Simulation summary

compound, system, theory, remark, minimum bond length at the F atom (F–Ru bond) [Å], Bader effective charge of the F atom (negative = electrons gained) [e]
"F_i defect in an MIM stack, Ru(0001)/a-Al2O3/Ru(0001)", "3.5 Å deep in the electrode from interface 2, areal density 10.5×10¹³ cm⁻²", r²SCAN, one site in one model, 1.960, -0.70